Simulation summary

Calculations on Ba3TiNb4O15 [Pc] with r²SCAN yield a density of 5.57 g/cm³, an energy above competing phases of 14 meV/atom and a cohesive energy of 6.61 eV/atom.
With r²SCAN, we obtain for KAuSe [Cmcm] a density of 5.81 g/cm³, an energy above competing phases of -20 meV/atom and a cohesive energy of 3.12 eV/atom.
With r²SCAN, we obtain for caesium fluorochromate (CsCrO₃F) [Cc, no. 9] a density of 3.57 g/cm³, an energy above competing phases of -11 meV/atom and a cohesive energy of 4.47 eV/atom.
With r²SCAN, we obtain for La6MnSn2S14 [P3] a density of 4.65 g/cm³, an energy above competing phases of -5 meV/atom and a cohesive energy of 5.12 eV/atom.